First-principles data

RbAg2AuS2 (C2/m)
functional: optB88-vdW
remark: doubtful: it relaxed to a cell whose proportions differ from the given one's by over 8%
E_form: -0.52 eV/atom

Ca₂InSbO₆ (C2/m)
functional: optPBE-vdW
V/N: 13.2 Å³/atom

GeSi₂ (P3̄m1), biaxially strained by +3% in the (0001) plane, cell otherwise fixed
functional: PBEsol
strain energy per atom: 23.59 meV per atom
mean in-plane stress σ_∥ (positive = tensile): 5.719 GPa

TlCdBiCl₆ (P312)
functional: HSE06
calculated band gap E_g: 4.43 eV

Mn₆GaSn₂Si₃ (Cmmm), at p = 4 GPa
functional: PBEsol
density of electronic states g(E) within roughly 0.4 eV on either side of the Fermi level: 0.975 states/eV per atom
electron spin polarization in an energy window around E_F: -36.57 %
maximum local spin moment: 1.405 Bohr magnetons

Cd₂Zn₅S₇ (R3m)
functional: PET-MAD-S 1.6 (machine-learned potential)
E_form: -0.94 eV/atom

BaAuZn₂Sn (I4mm)
functional: SG4
calculated band gap E_g: 0.00 eV

InAl₃P₄ (Pmm2)
functional: HSE06
calculated band gap E_g: 2.17 eV